crystal	symmetry	functional	mean distance from W to its 10 nearest neighbours [Å]
TiWV₂Ge₈	C222, orthorhombic	PBE	2.763